With transition-state theory on HSE06-D3(BJ)//r2SCAN+rVV10 with a CCSD(T) cluster correction, we obtain for the etch step (*O)3Si(OH) + HF(g) → (*O)2SiF(OH) + *OH (HF breaking the Si-O back bond) on α-quartz SiO₂ (101̄0) slab, vicinal silanol coverage 7.6 nm⁻² (A_cell = 1.31 nm²) (remark: r2SCAN+rVV10 missed its lab check on barriers) a log10 of the reaction rate per free site in s⁻¹ from the gas phase at 1 Torr and 25 °C of -24.5, a log10 of the reaction rate per free site in s⁻¹ from the gas phase at 1 Torr and 250 °C of -13.1, a log10 of the reaction rate per free site in s⁻¹ from the gas phase at 1 Torr and 600 °C of -6.9, a log₁₀[k(25 °C)/s⁻¹] for reaction from the adsorbed complex of -24.2, a log₁₀[k(250 °C)/s⁻¹] for reaction from the adsorbed complex of -8.5 and a log₁₀[k(600 °C)/s⁻¹] for reaction from the adsorbed complex of -0.2.